Simulation summary

formula & symmetry & system & functional & result \\
\hline
V4CuGa & Cmmm & - & HSE06 & calculated electronic band gap 0.0 eV \\
LiCN (lithium cyanide) & R3m & - & evGW0@PBEsol & calculated electronic band gap 8.9 eV \\
VFeF6 & R-3 & -2% biaxial strain in the (0001) plane & optB88-vdW & magnetic moment per atom 0.4 μ_B/atom \\
K2TlInCl8 & I-4 & external pressure of 1 GPa & DD-r2SCANH & calculated electronic band gap 5.8 eV \\
YNi2Si2 & I4/mmm & +2% equibiaxial strain in (110), other strain components zero & LDA & density of states within about 0.2 eV of the Fermi energy 0.652 states/eV per atom; E_strained − E_unstrained 12.49 meV/atom; mean in-plane normal stress in the tension-positive convention 6.686 GPa \\
ordered In0.5Al0.5Sb & P-4m2 & +1.6% equibiaxial strain in (001), other strain components zero & HSE06 & calculated electronic band gap 0.9 eV \\
Ta2W4Mo & R-3m & [0001] axis strained by +1.6%, remaining dimensions unchanged & HSE06 & calculated electronic band gap 0.0 eV \\
TaNi2B2 & I4/mmm & with the lattice vectors of HfNi2B2 & r²SCAN & bulk resistivity at room temperature 19 micro-ohm cm \\